Calculated properties

Within HISS, a Si atom occupying a B lattice site in hexagonal BN (spin state with total moment 0 μB for defect charge +1 and 1 μB for defect charge 0) (remark: this method missed its lab check) is found to have a trap level E_t − E_v (0/+1) of 3.99 eV and a trap depth E_c − E_t (0/+1) of 2.27 eV. When BN (h-BN, P63/mmc) is measured, the defect level below the conduction band is 1.2 eV (film, for Si, donor, approximate, measured above 700 K, temperature-dependent resistivity). When BN (hexagonal, P63/mmc) is measured, the defect level below the conduction band is 1.2 eV (film, for Si, donor, measured above 700 K, temperature-dependent resistivity). Within DFT-r2SCAN, a pair made of a S atom occupying an O lattice site and a La atom occupying a Hf lattice site in monoclinic HfO2 (energetically preferred configuration in each charge state) (remark: not checked against measurements) is found to have a trap level E_t − E_v (−1/+1) of 1.51 eV, a dε(+1/-1)/dP, referenced to the VBM of -8 meV/GPa and a ∂(E_CBM − ε(+1/-1))/∂P of 14 meV/GPa. OH on As's site in free-standing monolayer arsenene (buckled honeycomb) was studied in r2SCAN+rVV10 + spin-orbit coupling (remark: such values missed their lab check), where its trap level E_t − E_v (0/+1) equals -0.49 eV, its trap depth E_c − E_t (0/+1) equals 2.29 eV, its ε(+1/0) − E_vac equals -6.04 eV, its trap level E_t − E_v (−1/0) equals 1.51 eV, its trap depth E_c − E_t (−1/0) equals 0.29 eV and its ε(0/-1) − E_vac equals -4.04 eV. Sn on Zr's site in monoclinic ZrO2 in P21/c (net spin 1 μB at charge +1 and 0 μB at charge 0) was studied in DD-r2SCAN (remark: the host itself traps this carrier about as well), where its trap level E_t − E_v (0/+1) equals 0.69 eV and its trap depth E_c − E_t (0/+1) equals 5.32 eV. Within r2SCAN+rVV10 + spin-orbit coupling, an adatom of Ni on free-standing monolayer WSe2 (2H) under 4% biaxial tension (remark: the same atoms are lower as another defect; such values missed their lab check) is found to have a trap level E_t − E_v (0/+1) of -0.25 eV, a trap depth E_c − E_t (0/+1) of 1.21 eV and an ε(+1/0) − E_vac of -5.51 eV. Within DD-RSH-CAM, C on Al's site in InAlP2 in P-4m2 (remark: a charge may not be stable; this method missed its lab check) is found to have a trap level E_t − E_v (0/+1) of 1.42 eV, a trap depth E_c − E_t (0/+1) of 0.96 eV, a trap level E_t − E_v (−1/0) of 1.61 eV and a trap depth E_c − E_t (−1/0) of 0.77 eV. A C atom occupying an Al lattice site in ordered Ga0.875Al0.125As in F-43m (ordered alloy) was studied in r2SCAN with HSE06 band edges (remark: spin-orbit coupling matters here, and is left out; a charge may not be stable; this method missed its lab check), where its trap level E_t − E_v (0/+1) equals 1.00 eV, its trap depth E_c − E_t (0/+1) equals 0.48 eV, its trap level E_t − E_v (−1/0) equals 1.24 eV and its trap depth E_c − E_t (−1/0) equals 0.25 eV. an extra iridium atom in phosphosilicate glass with a 1:8 P-to-Si ratio (ensemble mean over amorphous models, lowest-energy site in each) was studied in PBEsol on r2SCAN geometries (remark: not checked against measurements; the glass is a bond-switching model; inside a band), where its trap level E_t − E_v (+2/+3) equals -0.64 eV. Within DD-r2SCAN, a pair made of a Zn atom occupying a Ga lattice site and a Li atom occupying a Ga lattice site in hexagonal GaN (spin state with total moment 2 μB for defect charge -1 and 1 μB for defect charge -2) (remark: the pair isn't bound at some charges) is found to have a trap level E_t − E_v (−2/−1) of 1.31 eV and a trap depth E_c − E_t (−2/−1) of 2.38 eV. A F atom occupying an As lattice site in zinc-blende GaAs (spin state with total moment 1 μB for defect charge +1 and 0 μB for defect charge 0) was studied in DFT-r2SCAN (remark: one charge is never the lowest (negative U); it has rearranged away from the named sites; this method missed its lab check), where its trap level E_t − E_v (0/+1) equals 0.09 eV and its trap depth E_c − E_t (0/+1) equals 0.87 eV. Within dielectric-dependent range-separated hybrid r2SCAN, Se on S's site in free-standing monolayer GeS (puckered) (remark: the defect holds the carrier little better than the perfect sheet does; one charge is never the lowest in HSE06 (negative U); such values missed their lab check) is found to have a trap level E_t − E_v (−1/0) of 3.25 eV, a trap depth E_c − E_t (−1/0) of 0.21 eV and an ε(0/-1) − E_vac of -2.89 eV. Au on Si's site in Si2CN4 in Aea2 was studied in r2SCAN with HSE06 band edges (remark: spin-orbit coupling matters here, and is left out; less sure for a partly filled d or f shell; the host's gap may be too narrow), where its trap level E_t − E_v (−1/0) equals 1.74 eV, its trap depth E_c − E_t (−1/0) equals 4.03 eV, its trap level E_t − E_v (−2/−1) equals 2.74 eV and its trap depth E_c − E_t (−2/−1) equals 3.03 eV. Within DFT-HSE06, a pair made of a Mg atom occupying an Al lattice site and a Li atom occupying an Al lattice site in 2H-AlN (energetically preferred configuration in each charge state) (remark: the spin is unsure; its two charges lie on unlike sites or axes; not checked against measurements) is found to have a trap level E_t − E_v (−1/0) of 0.92 eV, a dε(0/-1)/dP, referenced to the VBM of -1 meV/GPa and a ∂(E_CBM − ε(0/-1))/∂P of 44 meV/GPa. Within DD-RSH-CAM, an Au atom occupying an Y lattice site in yttrium aluminum garnet (Y3Al5O12) (remark: spin-orbit coupling matters here, and is left out; less sure for a partly filled d or f shell; the host's gap may be too wide) is found to have a trap level E_t − E_v (0/+1) of 2.04 eV, a trap depth E_c − E_t (0/+1) of 6.04 eV, a trap level E_t − E_v (−1/0) of 3.36 eV, a trap depth E_c − E_t (−1/0) of 4.72 eV, a trap level E_t − E_v (−2/−1) of 4.58 eV and a trap depth E_c − E_t (−2/−1) of 3.50 eV. substrate-free 1L 2H-MoS2 with one Nb adatom was studied in rev-vdW-DF2 (remark: the same atoms are lower as another defect; such values missed their lab check), where its trap level E_t − E_v (0/+1) equals 0.72 eV, its trap depth E_c − E_t (0/+1) equals 1.01 eV, its ε(+1/0) − E_vac equals -5.44 eV, its trap level E_t − E_v (−1/0) equals 1.93 eV, its trap depth E_c − E_t (−1/0) equals -0.20 eV and its ε(0/-1) − E_vac equals -4.23 eV. An Er atom occupying a Ca lattice site in fluorite CaF2 was studied in DD-RSH-CAM (remark: a lower state may be missing; the host's gap may be too wide; this method missed its lab check; 4f levels left out), where its trap level E_t − E_v (0/+1) equals 11.88 eV, its trap depth E_c − E_t (0/+1) equals 1.47 eV, its trap level E_t − E_v (−1/0) equals 12.49 eV and its trap depth E_c − E_t (−1/0) equals 0.85 eV. A Mo atom occupying a Mg lattice site in ordered Mg0.125Zn0.875Se in F-43m (ordered alloy) was studied in DD-RSH-CAM (remark: less sure for a partly filled d or f shell), where its trap level E_t − E_v (+1/+2) equals 1.12 eV and its trap depth E_c − E_t (+1/+2) equals 2.08 eV. Within r2SCAN with HSE06 band edges, an interstitial Co atom in ordered Hf0.5Zr0.5O2 in P21 (ordered alloy) (remark: a lower state may be missing; less sure for a partly filled d or f shell; the host's gap may be too narrow) is found to have a trap level E_t − E_v (+2/+3) of 1.89 eV, a trap depth E_c − E_t (+2/+3) of 3.81 eV, a trap level E_t − E_v (+1/+2) of 2.65 eV, a trap depth E_c − E_t (+1/+2) of 3.06 eV, a trap level E_t − E_v (0/+1) of 3.92 eV and a trap depth E_c − E_t (0/+1) of 1.78 eV. Bi on Al's site in In3AlAs4 in P-43m (an ordered alloy) was studied in G0W0 from r2SCAN + r2SCAN+rVV10 relaxation energies (remark: spin-orbit coupling matters here, and is left out; a charge may not be stable; not converged with the cell's size; not checked against measurements), where its trap level E_t − E_v (+1/+2) equals 0.29 eV. substrate-free 1L 2H-WS2 with one Ca adatom was studied in DFT-HSE06 (remark: a shallow level, mostly set by the cell's size; depends on the cell's size; such values missed their lab check), where its trap level E_t − E_v (0/+1) equals 1.83 eV, its trap depth E_c − E_t (0/+1) equals 0.54 eV and its ε(+1/0) − E_vac equals -4.29 eV. Within G0W0 from r2SCAN + r2SCAN relaxation energies, a vanadium atom occupying a Sc lattice site in ordered Sc0.125Al0.875N in Cm (ordered alloy) (remark: less sure for a partly filled d or f shell; the host's gap may be too narrow; not converged with the cell's size; not checked against measurements) is found to have a trap level E_t − E_v (+1/+2) of 2.11 eV. Within DD-RSH-CAM, a vanadium atom occupying an In lattice site in zinc-blende InSb in F-43m (remark: an unsure finite-size correction; spin-orbit coupling matters here, and is left out; less sure for a partly filled d or f shell; a charge may not be stable; this method missed its lab check) is found to have a trap level E_t − E_v (−1/0) of 0.34 eV and a trap depth E_c − E_t (−1/0) of 0.10 eV. Within DFT-r2SCAN, As on Si's site next to S on C's site in 4H-SiC in P63mc (in its lowest form at each charge) (remark: the pair may not be bound; not checked against measurements) is found to have a trap level E_t − E_v (+1/+2) of 1.04 eV, a dε(+2/+1)/dP, referenced to the VBM of 7 meV/GPa and a ∂(E_CBM − ε(+2/+1))/∂P of -5 meV/GPa. A C atom occupying an Al lattice site in ordered Ga0.125Al0.875N in Cm (ordered alloy, Wyckoff position 4b, coordinated by 4 N at an average distance of 1.89 Å) was studied in G0W0 from r2SCAN + r2SCAN relaxation energies (remark: a charge may not be stable; an unsure finite-size correction; the host's gap may be too narrow; not converged with the cell's size; not checked against measurements), where its trap level E_t − E_v (−3/−2) equals 5.42 eV.